Simulation summary

| Compound | Space group | Method | Remark | Electron effective mass [m₀] |
|---|---|---|---|---|
| tetragonal LiAl3As2Se2 | P-4m2 | mBJ | - | 0.41 |
| triclinic Ag2LiAsTeSe3 | P1 | hybrid DFT (HSE06) | - | 0.18 |
| orthorhombic Be2PN3 | Cmc2_1 | optB86b-vdW | - | 0.58 |
| rhombohedral SrCaPI | R3m | DFT (r2SCAN) | - | 0.46 |
| Pb2CdSnTe4 | R3m | OFR2 | doubtful: the gap is so narrow that the bands may be inverted | 0.17 |
| monoclinic Zn3Ga3Sb2AsS3 | Cm | DFT (r2SCAN) | - | 0.15 |
| monoclinic Li2PbGeTe2SSe | Cm | rVV10 | doubtful | 0.37 |
| rhombohedral YInSe2 | R-3m | SOGGA | doubtful: the gap is so narrow that the bands may be inverted | 0.56 |
| tetragonal ordered Rb2Se0.5Te0.5 | P4/mmm | DFT (PBEsol) | - | 0.30 |
| trigonal Sr3Ag2Mg2P4 | P-3m1 | DFT (r2SCAN) | - | 0.45 |
| monoclinic ordered Ba0.2Sr0.8Te | C2/m | DFT (r2SCAN) | doubtful | 0.37 |
| Cs2SnCl3I | I4mm | TASK | - | 0.30 |
| Ca2AlTaO6 | Fm-3m | mTASK | - | 0.83 |
| rhombohedral ordered Mg0.4Cd0.6S0.4Se0.6 | R3m | DFT (r2SCAN) | - | 0.17 |
| CaZn2P2 | P-3m1 | GLLB-SC | - | 0.32 |
| rhombohedral CaY2SnO6 | R3 | optB86b-vdW | - | 0.48 |